| Crystal | Symmetry | Case | Theory | E_surf [J m-2] |
|---|---|---|---|---|
| (110)-oriented cubic Bi₄Si₃Se₁₂ surface | I4̄3d | - | r²SCAN | 0.15 |
| (0001)-oriented trigonal HgAl₂Se₂ surface | P3̄m1 | - | r²SCAN+rVV10 | 0.12 |
| CaGeI4 | Cmmm | (100) surface | r²SCAN | 0.13 |
| (111)-oriented tetragonal LuUO₄ surface | I4₁/amd | - | r²SCAN | 0.85 |
| (110)-oriented monoclinic Zr₄GaSi₃ surface | Cm | - | r²SCAN | 1.68 |
| (011̄2)-oriented trigonal NaLa₂S₃ surface | P3̄m1 | - | r²SCAN | 0.51 |
| Y8Al3AsO19 | P21 | (011) surface | r²SCAN | 1.23 |
| SrScTi3SiN3 | Cmcm | (010) surface | r²SCAN | 0.31 |
| NaSn6Ge24MoTe32 | Cm | (310) surface | r²SCAN+rVV10 | 0.42 |
| (202̄3)-oriented delta′-niobium mononitride surface | P6₃/mmc | - | r²SCAN | 2.66 |
| Cu2ZnSnTe3Se | Cm | (100) surface | r²SCAN+rVV10 | 0.50 |
| (110)-oriented monoclinic CrWO₄ surface | P2₁/c | - | r²SCAN+U | 1.25 |